Calculated properties

DFT-HSE06 predicts that the (Sn_Si–C_i) defect complex in diamond cubic Si (Fd-3m) (minimum-energy configuration at every charge state) has a lowest principal value of the elastic dipole (positive if it expands the crystal) (charge 0) of 0.8 eV, a middle principal value of the elastic dipole (positive if it expands the crystal) (charge 0) of 11.6 eV and a highest principal value of the elastic dipole (positive if it expands the crystal) (charge 0) of 22.9 eV.
DD-r²SCAN gives the point defect Ti_Ga in hexagonal GaN (minimum-energy configuration at every charge state) (remark: not checked against measurements) a lowest principal value of the elastic dipole (positive if it expands the crystal) (charge +1, Fermi level at the valence band top) of -0.7 eV, a middle principal value of the elastic dipole (positive if it expands the crystal) (charge +1, Fermi level at the valence band top) of 4.1 eV and a highest principal value of the elastic dipole (positive if it expands the crystal) (charge +1, Fermi level at the valence band top) of 4.1 eV.
DFT-HSE06 gives the (H_i–O_i) defect complex in polar orthorhombic HfO2 (Pca2_1) (minimum-energy configuration at every charge state) (remark: not checked against measurements) a lowest principal value of the elastic dipole (positive if it expands the crystal) (charge -3, Fermi level at the valence band top) of 4.0 eV, a middle principal value of the elastic dipole (positive if it expands the crystal) (charge -3, Fermi level at the valence band top) of 18.1 eV and a highest principal value of the elastic dipole (positive if it expands the crystal) (charge -3, Fermi level at the valence band top) of 26.4 eV.
DD-r²SCAN predicts that the (F_O–N_O) defect complex in alpha-Al2O3 (R-3c) (minimum-energy configuration at every charge state) (remark: not checked against measurements) has a lowest principal value of the elastic dipole (positive if it expands the crystal) (charge 0) of 3.9 eV, a middle principal value of the elastic dipole (positive if it expands the crystal) (charge 0) of 6.9 eV and a highest principal value of the elastic dipole (positive if it expands the crystal) (charge 0) of 8.9 eV.
DFT-PBEsol predicts that interstitial Co in C (Fd-3m) (in the lowest form on its migration path) (remark: a rival form or path lies close; the same calculation in r2SCAN missed its lab check) has a lowest principal value of the elastic dipole (positive if it expands the crystal) (charge 0) of 20.9 eV, a middle principal value of the elastic dipole (positive if it expands the crystal) (charge 0) of 56.3 eV and a highest principal value of the elastic dipole (positive if it expands the crystal) (charge 0) of 56.3 eV.
DD-r²SCAN predicts that the point defect F_i in low quartz (SiO2) (minimum-energy configuration at every charge state) (remark: not checked against measurements) has a lowest principal value of the elastic dipole (positive if it expands the crystal) (charge -1, Fermi level at the valence band top) of -0.6 eV, a middle principal value of the elastic dipole (positive if it expands the crystal) (charge -1, Fermi level at the valence band top) of 7.0 eV and a highest principal value of the elastic dipole (positive if it expands the crystal) (charge -1, Fermi level at the valence band top) of 10.6 eV.
DD-r²SCAN predicts that the (Si_Hf–V_O) defect complex in ordered Hf0.5Zr0.5O2 (Pc) (ordered alloy, ground-state structure in each charge state) (remark: not checked against measurements) has a lowest principal value of the elastic dipole (positive if it expands the crystal) (charge +2, Fermi level at the valence band top) of -11.6 eV, a middle principal value of the elastic dipole (positive if it expands the crystal) (charge +2, Fermi level at the valence band top) of -5.4 eV and a highest principal value of the elastic dipole (positive if it expands the crystal) (charge +2, Fermi level at the valence band top) of 2.3 eV.
DD-r²SCAN gives the point defect Sc_Ga in Ga1 In1 O4 Zn1 (P2/m) (cation-ordered supercell, global-minimum configuration found per charge state) (remark: not checked against measurements) a lowest principal value of the elastic dipole (positive if it expands the crystal) (charge 0) of 6.0 eV, a middle principal value of the elastic dipole (positive if it expands the crystal) (charge 0) of 7.8 eV and a highest principal value of the elastic dipole (positive if it expands the crystal) (charge 0) of 8.0 eV.
DD-r²SCAN gives the point defect P_N in β-Si3N4 (minimum-energy configuration at every charge state) (remark: not checked against measurements) a lowest principal value of the elastic dipole (positive if it expands the crystal) (charge 0) of 5.9 eV, a middle principal value of the elastic dipole (positive if it expands the crystal) (charge 0) of 21.3 eV and a highest principal value of the elastic dipole (positive if it expands the crystal) (charge 0) of 28.9 eV.
DFT-r2SCAN gives As on Si's site next to a vacancy of C in 4H-SiC (P63mc) (in its lowest form at each charge) (remark: not checked against measurements) a lowest principal value of the elastic dipole (positive if it expands the crystal) (charge -1, Fermi level at the valence band top) of -15.7 eV, a middle principal value of the elastic dipole (positive if it expands the crystal) (charge -1, Fermi level at the valence band top) of 8.2 eV and a highest principal value of the elastic dipole (positive if it expands the crystal) (charge -1, Fermi level at the valence band top) of 13.6 eV.
DFT-r2SCAN predicts that the (N_O–N_O) defect complex in β-Ga2O3 (minimum-energy configuration at every charge state) (remark: not checked against measurements) has a lowest principal value of the elastic dipole (positive if it expands the crystal) (charge +2, Fermi level at the valence band top) of -1.8 eV, a middle principal value of the elastic dipole (positive if it expands the crystal) (charge +2, Fermi level at the valence band top) of 10.0 eV and a highest principal value of the elastic dipole (positive if it expands the crystal) (charge +2, Fermi level at the valence band top) of 14.5 eV.
DFT-HSE06 predicts that the point defect N_O in periclase (MgO) (minimum-energy configuration at every charge state) (remark: the supercell may bias an open shell's anisotropy; not checked against measurements) has a lowest principal value of the elastic dipole (positive if it expands the crystal) (charge 0) of -0.8 eV, a middle principal value of the elastic dipole (positive if it expands the crystal) (charge 0) of 5.2 eV and a highest principal value of the elastic dipole (positive if it expands the crystal) (charge 0) of 5.2 eV.
DFT-HSE06 gives the point defect H_i in cubic InP (F-43m) (minimum-energy configuration at every charge state) a lowest principal value of the elastic dipole (positive if it expands the crystal) (charge -1, Fermi level at the valence band top) of -0.8 eV, a middle principal value of the elastic dipole (positive if it expands the crystal) (charge -1, Fermi level at the valence band top) of 1.0 eV and a highest principal value of the elastic dipole (positive if it expands the crystal) (charge -1, Fermi level at the valence band top) of 1.0 eV.
DD-r²SCAN gives the (O_N–O_N) defect complex in wurtzite AlN (P6_3mc) (minimum-energy configuration at every charge state) (remark: not checked against measurements) a lowest principal value of the elastic dipole (positive if it expands the crystal) (charge 0) of -1.5 eV, a middle principal value of the elastic dipole (positive if it expands the crystal) (charge 0) of 3.8 eV and a highest principal value of the elastic dipole (positive if it expands the crystal) (charge 0) of 18.8 eV.
DFT-PBEsol predicts that the point defect Mo_Ti in C54-TiSi2 (remark: not checked against measurements) has a lowest principal value of the elastic dipole (positive if it expands the crystal) of -2.8 eV, a middle principal value of the elastic dipole (positive if it expands the crystal) of -2.4 eV and a highest principal value of the elastic dipole (positive if it expands the crystal) of -2.3 eV.
DFT-HSE06 gives the point defect Ti_La in hexagonal La2O3 (P-3m1) (minimum-energy configuration at every charge state) (remark: the supercell may bias an open shell's anisotropy; not checked against measurements) a lowest principal value of the elastic dipole (positive if it expands the crystal) (charge 0) of -7.1 eV, a middle principal value of the elastic dipole (positive if it expands the crystal) (charge 0) of -6.3 eV and a highest principal value of the elastic dipole (positive if it expands the crystal) (charge 0) of 0.4 eV.